DFT results

crystal; space group; method; remark; magnetic moment [μB/atom]
InAlTe3; No. 8; r2SCAN+rVV10; -; 0.0
HfV2H4; No. 88; r2SCAN; -; 0.0
cubic CaZrF6; No. 225; r2SCAN; -; 0.0
Ag2GeO3; No. 19; r2SCAN+rVV10; -; 0.0
Zn4MnTe4Se; No. 82; r2SCAN; the magnetic order is undecided; 0.5
LaNiPN; P4/nmm; r2SCAN; -; 0.0
SbSe2; C2/m; vdW-DF-cx; -; 0.0
VAl; Cmmm; r2SCAN; -; 0.0
ordered Mg0.25Hg0.25Zn0.5Te; No. 121; r2SCAN+rVV10; -; 0.0
TiVGeC; No. 164; r2SCAN; -; 0.0
Cd2ZnSe3; Imm2; r2SCAN; -; 0.0
Sb2AsSe2; No. 12; r2SCAN; -; 0.0